Calculated properties

compound; space group; functional; remark; net moment [μB per atom]
FeTi2S5; Cmcm; DFT (PBEsol); -; 0.00
CaHfO2(OH)2; P21212; r²SCAN+rVV10; -; 0.00
tetragonal AgPmSb2; P4/nmm; r²SCAN+rVV10; 4f moments left out; 0.00
RbVI3; P63/mmc; DFT (PBE); -; 0.00
rhombohedral VAgF6; R-3; r²SCAN+rVV10; -; 0.00
hexagonal NbTiMgB6; P-6m2; DFT (r2SCAN); -; 0.00
CuPdO2; I4122; DFT (r2SCAN); -; 0.00
Tl2ThF6; P-62m; r²SCAN+rVV10; -; 0.00
cubic InZrRu2; Fm-3m; DFT (r2SCAN); -; 0.00
cubic Cr4ZnCdS8; F-43m; DFT (r2SCAN); -; 0.86
orthorhombic PtNiTa; Ama2; DFT (r2SCAN); -; 0.00
rhombohedral MnSr4O5; R3m; r²SCAN+U; -; 0.00
GdFe4P12; Im-3; DFT (r2SCAN); -; 0.37
cubic Mn2CsF6; Fd-3m; DFT (PBE); -; 1.00
cubic ReRb2I6; Fm-3m; r²SCAN+rVV10; -; 0.00
ZrTiAs2; P63mc; DFT (r2SCAN); -; 0.00
cubic LuAgRb2Cl6; Fm-3m; hybrid DFT (HSE06); -; 0.00
orthorhombic Fe2BaO2S2; Fmmm; DFT (r2SCAN); -; 0.00
hexagonal PrCsTe2; P6_3/mmc; DFT (PBE); 4f moments left out; 0.00
tetragonal ThSO4F2; P4/n; DFT (r2SCAN); -; 0.00
orthorhombic CuNaF3; Pbam; DFT (r2SCAN); -; 0.00
tetragonal ZnK2Te2; P-4m2; DFT (r2SCAN); -; 0.00
hexagonal KBCl4; P6_3; DFT (PBE); -; 0.00
BaCrTeO6; C2; r²SCAN+U; -; 0.00